Simulation summary

Compound  Symmetry  Case  Theory  Remark  Result
amorphous In-Ga-Zn oxide (In:Ga:Zn = 4:2:3)  -  In atom (bonded to 5 O; 3.70 Å from the defect) at an O vacancy holding one H (charge +1; as H on metal; the missing O was bonded to 1 In, 1 Ga and 2 Zn; nearest metals Zn at 1.9 Å, Zn at 2.0 Å, Ga at 2.9 Å, Ga at 3.0 Å and In at 3.7 Å)  LAK on r2SCAN geometries  such values missed their lab check, which had only other elements; a learned potential made the glass; includes a lasting rearrangement of the glass  quadrupole coupling C_Q of ¹¹⁵In 326 MHz
Ti2SnC MAX phase  P63/mmc  -  HSE06  not checked against measurements  Fermi surface area summed over both spins 23.3 Å⁻²; mean Fermi velocity 6.93 ×10⁵ m/s; density of states at the Fermi level 0.334 states/(eV atom)
amorphous HfO2 with 6.7 OH per nm²  -  reaction Mo(C6H6)2 → Mo(C6H6)* + C6H6, 1.19 nm² cell  optB88-vdW//r2SCAN+rVV10  not checked against measurements; one patch of a glass that a learned potential made  desorption energy of the gaseous product 0.61 eV
amorphous InGaZnO_x (In/Ga/Zn molar ratio 3/2/1)  -  O atom (bonded to 2 In and 1 Ga; 3.30 Å from the defect) at interstitial H (charge +1; as a hydroxyl; nearest metals In at 2.4 Å, In at 2.6 Å, Ga at 2.6 Å, Ga at 2.6 Å and Zn at 2.7 Å)  HSE06 on r2SCAN geometries  such values missed their lab check; a learned potential made the glass  quadrupole coupling C_Q of ¹⁷O 5.05 MHz
silicon (Si)  Fd-3m  V_Si at the Lomer dislocation core, Burgers vector 1/2⟨110⟩, line along ⟨110⟩, glide plane (001), core structure: 5/7 ring, one defect per 15.4 Å of line  HSE06 on r2SCAN geometries  the same calculation in r2SCAN missed its lab check; the crystal between the cell's cores is strongly sheared  binding energy to the dislocation (positive if they attract, charge 0) 2.23 eV
amorphous SiO2 with 4.1 OH per nm²  -  reaction [C7H17NO2Si]H* + HfCl4 → [C7H17NO2Si]HfCl3* + HCl at a full inhibitor layer of (3-aminopropyl)triethoxysilane (bound by APTES + H* → SiC7H18NO2* + C2H6O; 1.4 per nm²), 1.45 nm² cell, gas at 10 Pa  transition-state theory on HSE06-D3(BJ)//r2SCAN+rVV10  not checked against measurements; from a constrained structure, not a true saddle; one patch of a glass that a learned potential made; the products lie above the transition state; the slab has a lower form; with estimated vibrations  log10 of the rate constant of the reaction from the adsorbed state in s⁻¹ (250 °C) 2.8
bond scission of adsorbed SiHF that gives SiF* and H* on iridium (111)  -  -  harmonic transition-state theory on r2SCAN+rVV10//rev-vdW-DF2  the same calculation in rev-vdW-DF2 missed its lab check on barriers; the saddle is mainly another motion than the bond's breaking  log10 of the forward rate constant in s⁻¹ (200 °C) 12.2; log10 of the forward rate constant in s⁻¹ (300 °C) 12.2; log10 of the forward rate constant in s⁻¹ (400 °C) 12.3; log10 of the backward rate constant in s⁻¹ (300 °C, per site at unit coverages) 3.3
amorphous InGaZnO_x (In/Ga/Zn molar ratio 10/1/1)  -  O atom (bonded to 3 In and 1 Ga; 3.32 Å from the defect) at interstitial H (charge -1; as H on metal; nearest metals In at 1.8 Å, In at 2.7 Å, In at 2.7 Å, In at 3.1 Å and In at 3.1 Å)  HSE06 on r2SCAN geometries  such values missed their lab check; a learned potential made the glass; usually not the lowest form at this charge  quadrupole coupling C_Q of ¹⁷O 2.11 MHz
amorphous InGaZnO_x (In/Ga/Zn molar ratio 2/2/1)  -  Zn atom (bonded to 4 O; 3.03 Å from the defect) at interstitial H (charge -1; as a hydroxyl; nearest metals In at 2.5 Å, Zn at 2.5 Å, In at 2.9 Å, Zn at 3.0 Å and In at 3.2 Å)  r²SCAN  such values missed their lab check; a learned potential made the glass; metals trap two of the electrons, and in HSE06 such forms are almost never as stable as charge +1; includes a lasting rearrangement of the glass  quadrupole coupling C_Q of ⁶⁷Zn 10.7 MHz; field-gradient asymmetry η 0.28
cobalt monosilicide (CoSi)  P2_13  free-standing [100] nanowire (d = 0.78 nm), 20 atoms per unit cell, composition Co10Si10, competing magnetic state with local moments up to 0.86 μ_B summing to 2.71 μ_B  RPBE on rescaled r2SCAN geometries  functionals differ widely on its moments  relative energy per 20-atom cell (above its spin state with moments of up to 0.77 μB that sum to 1.59 μB) 0.011 eV
bilayer of α-In2Se3-type In2S3 (fourfold side down) on α-In2Se3-type In2S3 (fourfold side up) sliding from AcBbA BaAcB to AcBbA CbBaC stacking  -  stacking sequence read from the bottom up, capital letters denote anions  r2SCAN+rVV10  not checked against measurements; a layer's own planes slip at some shifts, so it may keep its form only by symmetry; a change to the β form may be easier than sliding  sliding barrier (out of AcBbA BaAcB stacking) 22.48 meV per unit cell; sliding barrier per area (out of AcBbA BaAcB stacking) 1.735 meV/Å²; sliding barrier (out of AcBbA CbBaC stacking) 17.20 meV per unit cell
H-terminated Si0.5Ge0.5(100)-(2×1) (one H per dimer atom)  -  surface Si atom (bonded to H, Si and Ge, and to C of the adsorbate; level with the adsorbate-free surface's top heavy atom) beside reacted ZnEt2 (split into C2H5Zn (on Ge) and C2H5 (on Si)), coverage 0.82 × 10¹⁴ cm⁻²  r2SCAN+rVV10  one random arrangement of the alloy; other products may be lower  bond length Si-H 1.50 Å; bond length Si-Si 2.36 Å; bond length Si-Ge 2.39 Å; bond length Si-C (to the adsorbate) 1.89 Å
wurtzite AlN with 33.3% Y on the cation sublattice  -  (0001) growth plane, +3% biaxial strain, one quasi-random Al32Y16N48 simulation cell, free of domain walls  PBEsol  the same calculation in r2SCAN+rVV10 missed its lab check  piezoelectric constant d33,f of a clamped film (along its normal) 15.28 pm/V
titanium disilicide (TiSi2)  Cmcm  Ti randomly substituted for Si, 9% of Si sites, equivalent to 6.1 per 100 total lattice sites  PBEsol  -  root-mean-square displacement of the atoms from their lattice sites 0.15 Å; largest principal strain against the perfect crystal at equal volume (in any cell, uncertain by up to 2 points) 2.7 %
Cd-doped antipolar orthorhombic Pbca ZrO2 with 6.25% Cd on the cation sites and 3.12% charge-compensating O vacancies on the O sites  -  σ = 0, single SQS configuration, Zr30Cd2O62  HSE06 on r2SCAN+rVV10 geometries  not checked against measurements  theoretical band gap (counting any defect levels) 4.72 eV
near-interfacial V_O defect containing 2 added F atoms, a-SiO2 on a-InGaZnO4  -  5.6 Å into the a-SiO2 from interface 1  TASK  one site in one model; shallow levels aren't counted  stable charge with the Fermi level at the VBM of amorphous InGaZnO4 1 e; stable charge with the Fermi level at the CBM of amorphous InGaZnO4 0.00 e
Cu  Fm-3m  interstitial S, most stable site, S next to 6 Cu  r²SCAN  -  shortest S-Cu distance 2.10 Å; distance of S from the nearest ideal Cu site 1.64 Å
C2H2 adsorbed on Al/Sc-terminated Al3Sc(111)  -  -  RPBE//rev-vdW-DF2  the same calculation in rev-vdW-DF2 missed its lab check  adsorption energy (negative if bound) -1.71 eV; formation energy (against CH4(g) and H2(g)) 2.83 eV
the gas-phase dissociation GaH2(NEt2)⁻ → GaH2⁻ + NEt2  -  -  ωB97M-V//ωB97X-D3(BJ)  not checked against measurements; the ion is at best metastable  dissociation energy at 0 K 2.12 eV
zinc blende aluminum antimonide  -  substitutional nitrogen on the antimony site (N(Sb))  HSE06  -  zero phonon line (hole capture at charge -1) 1.32 eV
(Ca, Si)-codoped w-AlN with Ca on 4.17% and Si on 4.17% of cation sites  -  σ = 0, single SQS configuration, Al44Ca2Si2N48  r2SCAN+rVV10  this method missed its lab check  optical permittivity perpendicular to c 4.27; optical permittivity along c 4.44
a-Al2O3 slab with 7.2 surface OH per nm²  -  reaction O-H* + Mo(NtBu)2(NMe2)2 → O-Mo(NtBu)2(NMe2)* + HNMe2 (Mo(NtBu)2(NMe2)2 = bis(tert-butylimido)bis(dimethylamido)molybdenum) at a full inhibitor layer of aniline (bound by aniline + OH* → C6H6N* + H2O; 4.5 per nm²), less one molecule per cell,, 10 Pa gas pressure, 1.11 nm² cell  transition-state theory on ωB97M-V//r2SCAN+rVV10  not checked against measurements; crowded by its periodic images; from a constrained structure, not a true saddle; one patch of a glass that a learned potential made; the slab has a lower form; with estimated vibrations  log10 of the rate constant of the reaction from the adsorbed state in s⁻¹ (250 °C) -48.1
rutile-type TiO2–ZrO2 superlattice with (110) interfaces  -  1 and 1 cation planes in turn, stress-free, space group Pc, the ideal rutile cell's axes a ≤ b, single domain at 0 K and fixed strain  LDA  the same calculation in r2SCAN+rVV10 missed its lab check; the cell is polar, so this may be a frozen ferroelectric's response; undoped rutile TiO2 comes out much too soft  mean static permittivity 79.2; static permittivity normal to the layers 52.8; static permittivity along a 43.1; static permittivity along b 43.1; static permittivity along c 152
H_i defect in amorphous In-Ga-Zn oxide, cation ratio In:Ga:Zn = 1:1:4  -  q = -1, d(H–Zn) = 1.66 Å, 1.83 Å, d_min(H···O) = 2.44 Å  r²SCAN  a learned potential made the glass; this method's wavenumbers just missed their lab check  highest harmonic wavenumber of H 1468 cm-1; Bader charge of H -0.44 e
the gas-phase dissociation ZnMe(NEt2) → Zn(NEt2) + CH3  -  -  PBE0-D3(BJ)//ωB97X-D3(BJ)  not checked against measurements  bond dissociation energy at 0 K 3.19 eV
amorphous Si52N56H16 (a model of Si-rich SiN:H at 13 at.% H concentration)  -  reaction Si-Si + HF → Si-F + H-Si of one molecule with one Si-Si bond, at one 2.44 Å bond picked for a low product, with the attacked Si bonded to 3 N and 1 Si, and the leaving Si to 3 N and 1 Si at angles of 90°, 114° and 119° to the bond  PBE0-D3(BJ) on r2SCAN+rVV10 geometries  barely checked against measurements; the glass is a bond-switching model; probably about 0.2 eV too low, to judge by coupled cluster on molecules; the highest of 2 saddles; a higher saddle may lie on the way  transition-state energy (relative to the free gas and the empty glass) 1.50 eV; activation barrier (from the molecule's lowest state beside the bond) 0.61 eV
HfSi  Pnma  (101) surface, outer planes as cut: Hf/Si/Si/Si at depths of 0.0/0.1/0.4/1.2 Å, axes: 6.9 × 3.8 × 5.2 Å  r2SCAN+rVV10//rev-vdW-DF2  not checked against measurements  work function 4.16 eV
interstitial H in amorphous In-Ga-Zn oxide (In:Ga:Zn = 1:1:2)  -  -  HSE06 (relaxed in HSE06) + transition-state theory with r2SCAN prefactors  a learned potential made the glass; the activation energy is too high, to judge by measurements  standard deviation over samples of the activation energy of the defect's diffusivity (charge +1, 100 to 400 °C) 0.17 eV
reaction Rh(Me-amd)(CO)2* → Rh(CH3NC(CH3)NCH2)(CO)2* + H* on Rh(111)  -  Me-amd: N,N'-dimethylacetamidinate  rev-vdW-DF2  this method puts whole depositions too far uphill; a bond is so stretched that an adsorbate may be little more than its pieces; a ligand is bound by another atom than usual  reaction energy (each species adsorbed separately) -0.28 eV
gas-phase dissociative electron attachment e⁻ + Al(allyl)2 → Al(allyl) + allyl⁻  -  -  r2SCAN-D4//ωB97X-D3(BJ)  not checked against measurements  thermochemical threshold energy at 0 K 0.92 eV
an adatom of Hf on free-standing monolayer 1T-PtSe2  -  -  rev-vdW-DF2  depends on the cell's size; the same atoms are lower as another defect; such values missed their lab check  transition level above valence band (0/-1) 1.99 eV; transition level below conduction band (0/-1) -0.69 eV; transition level relative to the vacuum level (0/-1) -3.87 eV
gas-phase dissociative ionization e⁻ + WCl5(NHMe) → WCl4(NHMe)⁺ + Cl + 2 e⁻  -  -  ωB97M-V//ωB97X-D3(BJ)  not checked against measurements  thermochemical threshold energy at 0 K 10.16 eV